Relaxed structures from a DFT study of the aqueous cleavage of the B-O bond of BF2-OSi(OH)3 (a cluster model of borosilicate glass) by HF2⁻ with NH4⁺; 3 further explicit waters, its parts already together

They can include metastable forms and fragments. Learned potentials proposed many of the starting structures.

The reactants' complex (1 B, 4 F, 14 H, 1 N, 7 O and 1 Si atoms, singlet), relaxed in B3LYP-D4 in a continuum of water:
28
pbc="F F F"
O -1.775 0.666 1.578
Si -0.498 1.428 0.934
O 0.952 0.955 1.487
O -0.591 1.376 -0.692
O -0.676 2.988 1.474
B -0.099 4.165 1.227
F -0.452 5.256 1.913
F 0.848 4.333 0.295
F 0.266 -2.991 1.986
F 1.773 -1.476 1.104
N -1.165 -1.298 -1.656
O 1.614 1.164 -2.133
O 1.669 -1.505 -1.526
O -2.005 -1.96 0.986
H -1.906 -0.3 1.389
H 1.272 0.024 1.337
H 0.26 1.393 -1.222
H 0.965 -2.309 1.593
H -1.56 -1.71 -0.785
H -1.682 -1.626 -2.478
H -0.155 -1.545 -1.73
H -1.225 -0.27 -1.568
H 1.768 0.202 -1.962
H 2.389 1.617 -1.766
H 2.276 -2.153 -1.913
H 1.788 -1.562 -0.544
H -2.803 -2.435 1.262
H -1.246 -2.425 1.411

The products' complex (1 B, 4 F, 14 H, 1 N, 7 O and 1 Si atoms, singlet), relaxed in B3LYP-D4 in a continuum of water:
28
pbc="F F F"
O -0.188 2.804 1.141
Si 1.158 1.944 0.813
O 1.048 1.456 -0.753
O 2.466 2.918 0.926
O 1.366 0.676 1.818
B 2.01 -1.649 -2.252
F 0.842 -1.152 -2.844
F 2.669 -0.595 -1.56
F 2.872 -2.177 -3.217
F 1.671 -2.659 -1.313
N -1.507 0.221 -1.296
O -0.88 -2.366 -0.254
O -2.374 1.193 1.281
O -0.817 -0.917 2.05
H -1.041 2.307 1.226
H 1.67 0.764 -1.061
H 2.729 3.25 1.798
H 0.604 0.052 1.942
H -1.355 -0.781 -1.059
H -2.094 0.646 -0.557
H -0.589 0.704 -1.297
H -1.958 0.308 -2.211
H -1.417 -3.168 -0.342
H 0.002 -2.59 -0.612
H -1.975 0.398 1.71
H -3.168 1.414 1.79
H -0.844 -1.542 1.283
H -0.898 -1.461 2.848

An intermediate (1 B, 4 F, 14 H, 1 N, 7 O and 1 Si atoms, singlet), relaxed in B3LYP-D4 in a continuum of water:
28
pbc="F F F"
O 1.977 2.796 -0.575
Si 1.006 1.494 -0.766
O 1.88 0.165 -0.354
O 0.608 1.374 -2.344
O -0.341 1.583 0.137
B -0.717 2.191 1.392
F 0.147 1.758 2.456
F -2.035 1.799 1.714
F -0.644 -1.001 -2.905
F -0.648 3.6 1.334
N -2.129 -0.582 -0.482
O -0.433 -2.485 0.792
O 0.892 -2.123 -1.516
O 1.236 -0.745 2.111
H 1.6 3.68 -0.699
H 1.774 -0.173 0.573
H 0.106 0.583 -2.643
H -0.599 -3.327 1.243
H -3.139 -0.526 -0.317
H -1.932 -0.748 -1.482
H -1.707 -1.358 0.068
H 0.822 0.072 2.456
H 0.137 -1.95 1.394
H 1.435 -1.367 -1.176
H 0.077 -1.583 -2.274
H 0.389 -2.419 -0.706
H -1.663 0.302 -0.2
H 1.901 -1.008 2.767

An intermediate (1 B, 4 F, 14 H, 1 N, 7 O and 1 Si atoms, singlet), relaxed in B3LYP-D4 in a continuum of water:
28
pbc="F F F"
O -1.681 -1.394 1.973
Si -0.531 -1.08 0.894
O -0.577 -2.22 -0.252
O 0.915 -0.838 1.568
O -0.951 0.358 0.042
B -1.184 1.766 0.558
F -0.799 1.792 1.902
F -0.398 2.64 -0.201
F -2.534 2.075 0.42
F 2.756 -0.573 -0.141
N 1.81 1.317 -1.697
O -2.251 0.352 3.906
O -0.858 0.232 -2.484
O 1.706 -2.472 -1.584
H -1.878 -0.78 2.734
H 0.255 -2.39 -0.784
H 1.699 -0.707 0.939
H -0.978 0.287 -0.995
H 2.512 1.691 -2.342
H 2.239 0.571 -1.069
H 2.225 -1.796 -1.066
H 1.432 2.077 -1.119
H -1.835 1.131 3.497
H -1.766 0.216 4.736
H -1.016 -0.659 -2.838
H 1.024 0.908 -2.227
H -1.49 0.814 -2.937
H 2.156 -3.316 -1.434

An intermediate (1 B, 4 F, 14 H, 1 N, 7 O and 1 Si atoms, singlet), relaxed in B3LYP-D4 in a continuum of water:
28
pbc="F F F"
O -2.341 -0.124 -0.977
Si -1.666 1.204 -0.333
O -0.72 2.026 -1.41
O -2.953 2.105 0.122
O -0.687 0.791 0.891
B 0.344 1.441 1.654
F 0.285 2.841 1.55
F 0.296 1.038 2.996
F 2.182 -1.462 0.957
F 1.982 -1.453 -1.344
N -0.486 -2.067 1.339
O -0.663 -2.169 -1.538
O 1.949 1.359 -1.384
O 1.73 1.042 1.148
H -0.744 -2.401 0.394
H -1.129 2.372 -2.218
H 0.287 -1.934 -1.623
H -1.744 -0.867 -1.25
H 1.87 1.26 0.149
H 0.551 -2.039 1.395
H -0.884 -2.67 2.065
H -0.821 -1.094 1.435
H -2.793 2.987 0.49
H -0.857 -2.786 -2.26
H 1.019 1.626 -1.569
H 2.097 -1.482 -0.281
H 1.911 0.05 1.202
H 1.984 0.405 -1.6
